Q: What does RPBE on rescaled r2SCAN geometries give for interstitial Cl in MoN (Pnma) (most stable site, Cl taken from HCl with release of H2) (remark: not checked against measurements; the defect's cell may have distorted, which slightly raises its energy; the small cell strains the interstitial, raising its energy)?
A: The solution energy without ZPE correction is 6.90 eV and the dissolution energy with r2SCAN zero-point correction is 6.93 eV.

Q: What does transition-state theory on RPBE//r2SCAN+rVV10 give for the reaction O-H* + Si2Cl6 → O-Si(SiCl3)Cl2* + HCl (first ligand exchange; SiCl3 = trichlorosilyl) on GaAs(110), outermost Ga atoms each bonded to one OH, outermost As atoms each bonded to one H (1.35 nm² simulation cell) (remark: r2SCAN+rVV10 missed its lab check on barriers; a lower path may exist)?
A: The log10 of the gas-surface reaction rate in s⁻¹ per free site at a reactant gas pressure of 1 Torr and 100 °C is -13.3, the log10 of the gas-surface reaction rate in s⁻¹ per free site at a reactant gas pressure of 1 Torr and 200 °C is -10.7, the log10 of the gas-surface reaction rate in s⁻¹ per free site at a reactant gas pressure of 1 Torr and 300 °C is -9.0 and the log10 of the gas-surface reaction rate in s⁻¹ per free site at a reactant gas pressure of 1 Torr and 400 °C is -7.8.